First-principles data

InB4Sb5 (space group #8) was studied in SevenNet-l3i5 (machine-learned potential) (remark: without LO-TO splitting), where its top zone-centre optical mode equals 535 1/cm. Within SevenNet-0 (machine-learned potential), Pt2PdNiSi4 (space group #6) (remark: without LO-TO splitting) is found to have a top zone-centre optical mode of 351 1/cm. WC-type tantalum(III) nitride (+3.6% axial strain in the [0001] direction) was studied in PET-OMat-S (machine-learned potential) (remark: without LO-TO splitting), where its top zone-centre optical mode equals 483 1/cm. Within GFN1-xTB (tight binding), GeSi2N4 (space group #74) (remark: without LO-TO splitting) is found to have a top zone-centre optical mode of 740 1/cm. SnSiS4 (space group #216) was studied in revPBE (remark: without LO-TO splitting), where its top zone-centre optical mode equals 404 1/cm. A sheet of SnSSe (+1% biaxial strain in its plane) was studied in CHGNet 0.3.0 (machine-learned potential) (remark: without LO-TO splitting), where its top zone-centre optical mode equals 250 1/cm. Within DFT (PBE), BaAl4 (space group I4/mmm) (+3% biaxial strain in the (001) plane) (remark: without LO-TO splitting) is found to have a top zone-centre optical mode of 305 1/cm. Within DFT (PBEsol), Cd2SeTe (space group #156) ((0001) plane strained biaxially by +1.6%, remaining dimensions unchanged) (remark: without LO-TO splitting) is found to have a top zone-centre optical mode of 169 1/cm. NiAs2 (space group Pa-3) (on the lattice of PtAs2) was studied in DFT (PBE) (remark: without LO-TO splitting), where its top zone-centre optical mode equals 210 1/cm. fluorite-type nickel disilicide (+1.8% shear deformation between [001] and [110]) was studied in PET-OMat-S (machine-learned potential) (remark: without LO-TO splitting), where its top zone-centre optical mode equals 305 1/cm. lonsdaleite (carbon) (biaxially strained by +1% in the (0001) plane) was studied in DFT (PBE) (remark: without LO-TO splitting), where its top zone-centre optical mode equals 1263 1/cm. When unstrained C (diamond, Fd-3m) is measured, the highest zone-centre phonon is 1332 cm⁻¹ (single crystal, Raman). cubic Laves phase LaIr2 was studied in DFT (r2SCAN) (remark: without LO-TO splitting), where its top zone-centre optical mode equals 192 1/cm. BaHgAsF (space group P4/nmm) was studied in DFT (PBEsol) (remark: without LO-TO splitting), where its top zone-centre optical mode equals 238 1/cm. Within DFT (LDA), AlPS4 (space group I222) (+2.4% biaxial strain in the (001) plane) (remark: doubtful: it relaxed to a cell whose proportions differ from the given one's by over 8%; without LO-TO splitting) is found to have a top zone-centre optical mode of 570 1/cm. Within PET-OMat-S (machine-learned potential), CuZn7C2 (space group #123) (remark: without LO-TO splitting) is found to have a top zone-centre optical mode of 654 1/cm. Within PET-OMat-S (machine-learned potential), CoCu2Al3 (space group P4/mmm) (remark: without LO-TO splitting) is found to have a top zone-centre optical mode of 368 1/cm.